First-principles data

[DFT (r2SCAN)] B1 O2 Rb1 (R-3c, No. 167), calculated at 300 K: lattice thermal conductivity along the a axis within a single 100 nm grain = 0.87 W/(m·K), lattice thermal conductivity κL of an individual 100 nm crystallite along the b axis = 0.87 W/(m·K), lattice thermal conductivity along the c axis within a single 100 nm grain = 0.58 W/(m·K)
[DFT (r2SCAN)] C3 N6 Sm2 (C2/m, No. 12), calculated at 600 K: lattice thermal conductivity along the a axis within a single 100 nm grain = 2.4 W/(m·K), lattice thermal conductivity κL of an individual 100 nm crystallite along the b axis = 2.8 W/(m·K), lattice thermal conductivity along the c axis within a single 100 nm grain = 5.2 W/(m·K)